cyclo[C(CH2CH3)CH2CH2CH2CHCH] adsorbed on Mo(321); r2SCAN+rVV10//rev-vdW-DF2 (remark: the same calculation in rev-vdW-DF2 missed its lab check); formation energy referenced to gas-phase CH4 and H2 4.90 eV
amorphous InZnO_x (In/Zn = 1/1), O atom (bonded to 4 In; 2.72 Å from the defect) at an O vacancy (charge +2; the missing O was bonded to 4 In; nearest metals In at 2.1 Å, In at 2.3 Å, In at 2.3 Å, In at 2.6 Å and Zn at 3.0 Å); HSE06 on r2SCAN geometries (remark: such values missed their lab check; a learned potential made the glass); ¹⁷O C_Q 2.21 MHz
rock salt TaC, carbon vacancy defect; RPBE (remark: not checked against measurements); trace of the relaxation volume tensor -1.4 Å³; strain derivative of the formation energy under tensile biaxial strain in the (001) plane 43 meV/%; strain derivative of the defect formation energy under uniaxial tension along [100] 18 meV/%
aqueous Si–N bond cleavage in Si(NH2)2F-NHSiH3 (Si3N4 cluster model) by H2O with the assistance of H3PO4, 3 additional explicit water molecules, 1 M etchant, associative mechanism; ωB97M-V/SMD//B3LYP-D4 (remark: this method missed its lab check); relative electronic energy of intermediate 3 (adduct, separated reactants as zero) -144.2 kJ mol⁻¹; electronic energy of the fourth transition state relative to the separated reactants (2 H transfers) -131.0 kJ/mol; E_rel of intermediate 4 (adduct, electronic energy, zero at isolated reactants) -151.5 kJ mol⁻¹; ΔE_elec of TS5 (Si-O bond rupture) relative to infinitely separated reactants -96.4 kJ mol⁻¹; electronic energy of the 5th intermediate (adduct) minus the sum of the electronic energies of the isolated reactants -145.0 kJ mol⁻¹; electronic energy of the sixth transition state relative to the separated reactants (Si-O forms) -101.7 kJ/mol
the reactant complex of the gas-phase reaction Si(CH3)3(OCH3) + C6H5OH → Si(CH3)3(OC6H5) + CH3OH, singlet; second reactant: a molecular model of a phenolic hydroxyl; surface modeled: an oxidised carbon mask, or a resist; PBE0-D3(BJ)//ωB97X-D3(BJ) (remark: not checked against measurements); relative enthalpy at 298 K (vs. separated reactants) -35.5 kJ mol⁻¹
a free-standing (110) film of 6 cation layers cut from tetragonal (P42/nmc) Hf0.5Zr0.5O2, indexed on a 3.6 × 3.6 × 5.2 Å cell, Hf and Zr in alternate planes, with 2 HCl taken up on each face per 26 Å² cell; one-shot HSE06 on r2SCAN+rVV10 orbitals and geometries (remark: this method missed its lab check; it may have no barrier to the lower form; sensitive to the arrangement of H; only metastable; the k-mesh can miss a band edge); E_vac − E_VBM(bulk) averaged over both surfaces 9.59 eV
RP-type layered perovskite Sr3Zr2O7, (001) film at +2% biaxial strain, space group Cmc21, the ideal Ruddlesden-Popper cell's axes a ≤ b, single domain at 0 K and fixed strain; DFT-PBEsol (remark: not checked against measurements; the cell is polar, so this may be a frozen ferroelectric's response); static relative permittivity εr (lowest principal value) 18.0; second-largest principal static dielectric constant 34.2; largest principal static dielectric constant 53.1
clean Si0.75Ge0.25(001)-2×1, strained to the lattice of Si (−1.0%), reaction SiH4(g) → SiH3* + H* (dissociative adsorption) at the two atoms of one dimer (bare Ge and bare Ge), 2.36 nm² cell; r2SCAN+rVV10 (remark: one random arrangement of the alloy); R(Si-Ge) in the transition-state geometry, new bond 2.71 Å; R(H-Ge) in the transition-state geometry, new bond 1.65 Å; TS bond length of the Si–H bond that is cleaved 1.80 Å; minimum possible magnitude of the imaginary frequency at the saddle point 268 cm-1
Ga1 In1 O4 Zn1 (space group P2/m, monoclinic), silver substituting for gallium, Ga and Zn ordered in rows, charge -1, spin 1/2, about Cs symmetry, nucleus: Ga with 5 O at 1.90 to 1.97 Å, 3.08 Å from the atom with the most spin; DD-PBE0 on HSE06 geometries (remark: the isotropic part lacks core polarization); A_iso(⁶⁹Ga) -30.5 MHz; b(⁶⁹Ga) (axial hf term, A∥ = a + 2b) 0.43 MHz
amorphous multicomponent oxide with In, Ga and Zn cations in a mole ratio of 5:1:6, O atom (neighbours Zn at 1.92 Å (which has 4 O), Zn at 1.99 Å (4 O), Zn at 2.13 Å (5 O), In at 2.18 Å (6 O)), pristine, quenched model 2; LAK ΔSCF on r2SCAN geometries (remark: not checked against measurements; a learned potential made the glass); O 1s chemical shift in binding energy, referenced to the average of all O sites in the defect-free film 0.09 eV
HfO2:(Sc,P) in the polar Pca2₁ phase, on 9.38% and 9.38% of cation sites respectively, unstressed, disorder represented by a single Hf26Sc3P3O64 quasirandom cell; r2SCAN+rVV10; ⟨Z*⟩ of Sc 3.95 e; ⟨Z*⟩ of Hf 5.14 e; ⟨Z*⟩ of P 4.09 e; ⟨Z*⟩ of O -2.47 e
aqueous [Mo(H2PO4)(H2O)5]²⁺, octahedral, quartet, ligand bound by 1 phosphoryl O, protonated at phosphoryl O ×2; ligand, in any protonation state: phosphate; ωB97M-V/SMD//B3LYP-D4 with no outer waters; Mo IAO atomic charge 1.56 e; IAO charge on the H2PO4 ligand -0.57 e; mean net charge per inner-sphere water molecule in the intrinsic atomic orbital basis 0.20 e; most positive IAO partial charge among the hydrogen atoms 0.451 e; Mo atomic spin density 2.87